Computed values

crystal, symmetry, case, functional, remark, result
Ga5NiCoLa, "C2, #5", -, HSE12, -, computed VBM–CBM gap 0.00 eV
RbNa2MnO4, I-4, on the lattice of RbNa2ReO4, DFT-HSE06, -, magnetic moment 0.25 Bohr magnetons per atom
GaScH4F2, "I4/mmm, #139", -, DFT-PBEsol, -, lowest optical phonon frequency at Γ (imaginary shown as negative) -232.2 1/cm
SbInPAs, R3m, -, rev-vdW-DF2, "doubtful: the cells may differ in a second way, such as a distortion that only some of them made, so their differences needn't come from the stated change", density of states N(E) averaged over approximately EF ± 0.2 eV 0.188 states/eV per atom; average electron speed at the Fermi level 4.329 10⁵ m/s
Zn5Hg2S5Se2, "R3m, #160", +0.8% biaxial strain in the (0001) plane, DFT-HSE06, -, ε⊥ (normal to the (0001) plane) -0.532 %
CdNaI3, "R-3, #148", -, DFT-r2SCAN, -, computed VBM–CBM gap 2.88 eV
ZnNi6Sc, "P-6m2, #187", -, DFT-PBEsol, -, E_f -0.22 eV atom⁻¹
KInBiH, P3m1, -, DFT-PBEsol, -, computed VBM–CBM gap 0.16 eV